Au2AsPO8 (C2) by PBEsol+D3(BJ) => directionally averaged hole effective mass (harmonic mean) 2.533 mₑ
monoclinic AlSc3O6 (Cm) by PBEsol => directionally averaged hole effective mass (harmonic mean) 2.232 mₑ
trigonal CaMg2As2 (P-3m1) by r²SCAN => directionally averaged hole effective mass (harmonic mean) 0.300 mₑ, Voigt–Reuss–Hill shear modulus 40.93 GPa, polycrystalline Young's modulus (Hill) 98.39 GPa, second-order elastic constant C11 114.2 GPa, second-order elastic constant C12 35.75 GPa
monoclinic ordered In0.25Al0.75N (Cm), uniaxial strain ∥ [001]: +1%, transverse dimensions constant by PBEsol (remark: doubtful) => directionally averaged hole effective mass (harmonic mean) 0.764 mₑ
KAgBr2 (P-3m1), on the lattice of KAgCl2 by r²SCAN => directionally averaged hole effective mass (harmonic mean) 0.963 mₑ
tetragonal ordered Hf0.25Zr0.25Ti0.5O2 (P422), uniaxial strain ∥ [110]: -4.5%, transverse dimensions constant by r²SCAN (remark: doubtful) => directionally averaged hole effective mass (harmonic mean) 1.929 mₑ
tetragonal LiScO2 (I41/amd) by LDA (VWN) (remark: doubtful) => directionally averaged hole effective mass (harmonic mean) 1.364 mₑ
monoclinic GeSiN2O (P21), biaxially strained by +2.4% in the (001) plane by PBEsol => directionally averaged hole effective mass (harmonic mean) 4.698 mₑ, strain energy 11.34 meV atom⁻¹, direction-averaged in-plane stress σip (positive for tension) 5.873 GPa
monoclinic ordered CuIn0.5Al0.5O2 (P2/m), biaxially strained by -2.4% in the (001) plane, cell otherwise fixed by PBEsol+U (remark: doubtful) => directionally averaged hole effective mass (harmonic mean) 1.206 mₑ
rhombohedral Cs6OCl4 (R-3c) by LDA => directionally averaged hole effective mass (harmonic mean) 5.046 mₑ
monoclinic AuPTe2O8 (P2) by PBEsol (remark: doubtful) => directionally averaged hole effective mass (harmonic mean) 1.238 mₑ
rock-salt AgBr by PBEsol => directionally averaged hole effective mass (harmonic mean) 0.496 mₑ; vs lab value: hole mass 1.1 m_e
cubic perovskite LaAlO3, biaxially strained by +1% in the (111) plane by PBEsol (remark: doubtful) => directionally averaged hole effective mass (harmonic mean) 0.901 mₑ
2H-ZnSe, pressurized to 2 GPa by PBE => directionally averaged hole effective mass (harmonic mean) 0.277 mₑ; vs lab value: ZnSe (zincblende, F-43m) at ambient pressure: hole mass 0.6 m_e
trigonal ordered In0.25Ga0.75Se0.75S0.25 (P3m1) by LDA => directionally averaged hole effective mass (harmonic mean) 0.191 mₑ
trigonal CdZn2O3 (P3m1) by r²SCAN => directionally averaged hole effective mass (harmonic mean) 0.483 mₑ
hexagonal ordered Ge0.5Si0.5O2 (P63) by PBEsol => directionally averaged hole effective mass (harmonic mean) 2.048 mₑ
tetragonal Pb2TiSnO6 (I4mm), biaxially strained by +1.6% in the (001) plane by r²SCAN (remark: doubtful) => directionally averaged hole effective mass (harmonic mean) 0.708 mₑ
monoclinic ordered Sc2Se1.5Te1.5 (P2/m) by PBE+D3(BJ) (remark: doubtful: the gap is so narrow that the bands may be inverted) => directionally averaged hole effective mass (harmonic mean) 0.238 mₑ
rhombohedral AgScGe2O6 (R-3) by PW91 => directionally averaged hole effective mass (harmonic mean) 1.966 mₑ
orthorhombic Sn2BiNbO6 (Amm2) by AM05 (remark: doubtful) => directionally averaged hole effective mass (harmonic mean) 0.833 mₑ
tetragonal ordered Mg0.5Cd0.25Zn0.25O (P4/mmm) by PW91 (remark: doubtful: the gap is so narrow that the bands may be inverted) => directionally averaged hole effective mass (harmonic mean) 0.689 mₑ
orthorhombic GaAl2P3 (C222), biaxially strained by -2% in the (010) plane by PBEsol => directionally averaged hole effective mass (harmonic mean) 0.298 mₑ, strain energy 7.074 meV atom⁻¹, direction-averaged in-plane stress σip (positive for tension) -2.784 GPa
orthorhombic GeZr2O6 (C222) by PBEsol (remark: doubtful) => directionally averaged hole effective mass (harmonic mean) 3.167 mₑ